DFT-r2SCAN predicts that Li$_2$LaAcF$_8$ (I$\bar{4}$, tetragonal) has a ⟨q$_{Bader}$⟩(Li) of 0.92 e, a ⟨q$_{Bader}$⟩(La) of 2.38 e, a ⟨q$_{Bader}$⟩(Ac) of 2.49 e and a ⟨q$_{Bader}$⟩(F) of -0.84 e.
DFT-r2SCAN gives ZrNiRh$_2$ (P4/mmm, tetragonal) a ⟨q$_{Bader}$⟩(Zr) of 1.71 e, a ⟨q$_{Bader}$⟩(Ni) of -0.21 e and a ⟨q$_{Bader}$⟩(Rh) of -0.75 e.
DFT-r2SCAN predicts that Ag2Sc2GeO6 (C2/m) has a ⟨q$_{Bader}$⟩(Ag) of 0.58 e, a ⟨q$_{Bader}$⟩(Sc) of 2.09 e, a ⟨q$_{Bader}$⟩(Ge) of 2.50 e and a ⟨q$_{Bader}$⟩(O) of -1.31 e.
r²SCAN+rVV10 predicts that TlPa$_2$S$_5$ (I4/mcm, tetragonal) has a ⟨q$_{Bader}$⟩(Tl) of 0.68 e, a ⟨q$_{Bader}$⟩(Pa) of 2.22 e and a ⟨q$_{Bader}$⟩(S) of -1.02 e.
DFT-r2SCAN gives ZrV6P4 (P-6m2) a ⟨q$_{Bader}$⟩(Zr) of 1.54 e, a ⟨q$_{Bader}$⟩(V) of 0.88 e and a ⟨q$_{Bader}$⟩(P) of -1.70 e.
r²SCAN+rVV10 predicts that BaSrAg$_2$Bi$_2$ (P$\bar{3}$m1, trigonal) has a ⟨q$_{Bader}$⟩(Ba) of 1.31 e, a ⟨q$_{Bader}$⟩(Sr) of 1.42 e, a ⟨q$_{Bader}$⟩(Ag) of -0.39 e and a ⟨q$_{Bader}$⟩(Bi) of -0.98 e.
DFT-r2SCAN predicts that Ca4DyO(BO3)3 (Cm) has a ⟨q$_{Bader}$⟩(Ca) of 1.61 e, a ⟨q$_{Bader}$⟩(Dy) of 2.23 e, a ⟨q$_{Bader}$⟩(B) of 2.40 e and a ⟨q$_{Bader}$⟩(O) of -1.59 e.
r²SCAN+rVV10 gives KNbBr$_6$ (F$\bar{4}$3m, cubic) a ⟨q$_{Bader}$⟩(K) of 0.89 e, a ⟨q$_{Bader}$⟩(Nb) of 2.19 e and a ⟨q$_{Bader}$⟩(Br) of -0.51 e.
DFT-r2SCAN gives PbAuO$_2$ (P$\bar{1}$, triclinic) a ⟨q$_{Bader}$⟩(Pb) of 1.33 e, a ⟨q$_{Bader}$⟩(Au) of 0.74 e and a ⟨q$_{Bader}$⟩(O) of -1.04 e.
DFT-r2SCAN predicts that HfPdGe (P$\bar{6}$2m, hexagonal) has a ⟨q$_{Bader}$⟩(Hf) of 1.68 e, a ⟨q$_{Bader}$⟩(Pd) of -0.82 e and a ⟨q$_{Bader}$⟩(Ge) of -0.86 e.
DFT-r2SCAN gives Pd$_3$Au$_2$In$_3$ (P6$_3$/mcm, hexagonal) a ⟨q$_{Bader}$⟩(Pd) of -0.48 e, a ⟨q$_{Bader}$⟩(Au) of -0.31 e and a ⟨q$_{Bader}$⟩(In) of 0.68 e.
r²SCAN+rVV10 gives Mg$_5$O$_4$(OH)$_2$ (P$\bar{3}$m1, trigonal) a ⟨q$_{Bader}$⟩(Mg) of 1.75 e, a ⟨q$_{Bader}$⟩(O) of -1.64 e and a ⟨q$_{Bader}$⟩(H) of 0.56 e.
DFT-r2SCAN predicts that RuRhPt$_2$ (P4mm, tetragonal) has a ⟨q$_{Bader}$⟩(Ru) of 0.31 e, a ⟨q$_{Bader}$⟩(Rh) of 0.04 e and a ⟨q$_{Bader}$⟩(Pt) of -0.18 e.
DFT-r2SCAN gives RbAuO$_2$ (Cmcm, orthorhombic) a ⟨q$_{Bader}$⟩(Rb) of 0.87 e, a ⟨q$_{Bader}$⟩(Au) of 1.07 e and a ⟨q$_{Bader}$⟩(O) of -0.97 e.
DFT-r2SCAN gives TiV3W4 (Pmmm) a ⟨q$_{Bader}$⟩(Ti) of 1.16 e, a ⟨q$_{Bader}$⟩(V) of 0.72 e and a ⟨q$_{Bader}$⟩(W) of -0.83 e.
r²SCAN+U predicts that La$_4$NiFe$_3$O$_{12}$ (P$\bar{1}$, triclinic) has a ⟨q$_{Bader}$⟩(La) of 2.16 e, a ⟨q$_{Bader}$⟩(Ni) of 1.38 e, a ⟨q$_{Bader}$⟩(Fe) of 1.90 e and a ⟨q$_{Bader}$⟩(O) of -1.31 e.